r²SCAN+D3(BJ) gives trigonal Cd2ZnSTe2 in No. 156 a GH of 14.00 GPa, a VRH Young's modulus of 38.29 GPa, an elastic stiffness c11 of 63.38 GPa, an elastic stiffness c12 of 38.05 GPa and an elastic stiffness c13 of 35.10 GPa.